Simulation summary

* N-doped diamond (Fd-3m) with [N] = 2.8×10²¹ cm⁻³ (1.56 at.% on C sites), ordered neutral dopants, r2SCAN lattice parameters of the pristine host, site symmetry 3m, spin-orbit coupling neglected: DFT-r2SCAN (remark: not checked against measurements) net magnetic moment per dopant 1 μB, N magnetic moment 0.17 μB, magnetization on the sites adjacent to N 0.41 μB
* tetragonal SnO₂ (P42/mnm) doped with 5.7×10²⁰ cm⁻³ Mo (2.08% of the Sn sites), periodic dopants in charge state q = 0, undoped lattice parameters from r2SCAN, w/o SOC: DFT-r2SCAN (remark: not checked against measurements; dopant states pin the Fermi level, so the carrier count is an estimate) net magnetic moment per dopant 1.92 μB, Mo magnetic moment 1.61 μB, magnetization on the sites adjacent to Mo 0.01 μB
* β-Ga2O3 (C2/m) with Ta on 2.5% of the Ga sites (9.5×10²⁰ cm⁻³), periodic array of neutral dopants, site beside 6 O, at the undoped r2SCAN lattice, no spin-orbit coupling: DFT-r2SCAN (remark: not checked against measurements) net magnetic moment per dopant 0.99 μB, Ta magnetic moment 0.71 μB, magnetization on the sites adjacent to Ta 0.00 μB